Calculated properties

monoclinic Pb4Sn4Se2Te3S3 (C2/m, monoclinic) | DFT (PBEsol) | G_Hill 29.10 GPa | Young's modulus (Voigt–Reuss–Hill average) 73.79 GPa | highest Gamma-point phonon wavenumber of the calculated cell 187.9 cm^-1 | Poisson's ratio (Hill) 0.268 | longitudinal sound velocity vl (polycrystalline) 3.582 km/s | transverse sound velocity vt of the polycrystalline aggregate 2.017 km/s
triclinic Ga2PSb (P1, triclinic), Ga-site Al (Al_Ga) (site 4 of 6), sublattice concentration 1/12 | r2SCAN meta-GGA | ΔE_sub -0.24 eV
tetragonal SrLa2Ag(110) slab (P4mm, tetragonal), 8.0 Å thick layer | PET-OMAD-S (machine-learned potential) | surface energy σ 0.53 J/m^2
triclinic Pt7Cu4(010) slab (P-1, triclinic), 4.6 Å thick layer | r2SCAN+SOC (remark: doubtful: it includes the strain energy of another functional's geometry) | surface energy σ 2.03 J/m^2
rhombohedral Cd7STe6 (R3m, rhombohedral), Cd-site Ga (Ga_Cd) (site 5 of 7), sublattice concentration 1/21 | PET-OMat-S+D3(BJ) (machine-learned potential) | ΔE_sub 0.39 eV
cementite-type Cr3C(010) slab, 16.5 Å thick layer | HSE12s (remark: doubtful: it includes the strain energy of another functional's geometry) | surface energy σ 3.69 J/m^2
tavorite-type FeSO4F (C2/c, monoclinic), Fe-site Cd (Cd_Fe), sublattice concentration 1/4 | HLE16 (remark: not the ground state) | net spin magnetic moment per cell 14.08 μB | maximum local spin moment 4.098 μB
Hf3Si, (111) film, about 7 Å thick, with Nb for the outermost Hf | rMGGAC | work function 4.45 eV